Simulation summary

[DFT-r2SCAN] Mo(Ir) Σ3 (112)/[11̄0] symmetric tilt grain boundary, bcc Mo host with Ir at the boundary, solute on the Mo site 1.4 Å away from the interface plane, boundary area of 0.73 nm² per solute atom (remark: this method missed its lab check): segregation energy relative to a substitutional site in bulk Mo (negative = favorable segregation) = -0.57 eV
[ωB97M-V//ωB97X-D3(BJ)] gaseous MoCl(NCMe)2, name: bis(acetonitrile)chloromolybdenum: Mo 4d character of the orbital vacated on vertical ionization = 79 %, Cl 3p character of the orbital vacated on vertical ionization = 8 %, N 2p character of the orbital vacated on vertical ionization = 6 %, rms radius of the orbital vacated by ionization without geometry relaxation = 1.4 angstrom